Calculated properties

Compound  Symmetry  Case  Theory  Remark  Result
HgBeTe2  Pmc21, no. 26  -  r2SCAN+rVV10 and r2SCAN  -  elastic modulus c$_{11}$ 78.2 GPa; elastic modulus c$_{12}$ 36.8 GPa; elastic modulus c$_{13}$ 26.0 GPa; elastic modulus c$_{22}$ 87.3 GPa; elastic modulus c$_{23}$ 31.5 GPa; elastic modulus c$_{33}$ 106 GPa
La$_2$MgO$_2$Se$_2$  P-4m2  -  r²SCAN  -  theoretical energy gap 3.18 eV
CsC$_4$O$_3$SF$_9$  P2$_1$  -  r2SCAN+rVV10 and r2SCAN  signs depend on the cell's orientation  piezoelectric matrix element e$_{34}$ (stress-charge form) 0.01 C m⁻²; piezoelectric matrix element e$_{36}$ (stress-charge form) 0.02 C m⁻²
ScSbSe3  R3m  holes  r2SCAN + SOC  The undoped crystal's own electrons and holes change the coefficient by 10 μV/K or more up to 10¹⁸ per cm³ at 900 K, and the second set's often at heavier doping and lower temperature too. Those values hang on the gap, and on giving electrons and holes the same relaxation time. r2SCAN usually makes a gap too narrow. HSE06 gives these bands a gap of 0.98 eV  Seebeck coefficient at 600 K and a carrier concentration of 1e+18 cm⁻³ 544 μV K⁻¹; Seebeck coefficient at 600 K and a carrier concentration of 1e+19 cm⁻³ 348 μV K⁻¹; Seebeck coefficient at 600 K and a carrier concentration of 1e+20 cm⁻³ 168 μV K⁻¹; Seebeck coefficient at 600 K and a carrier concentration of 1e+21 cm⁻³ 41 μV K⁻¹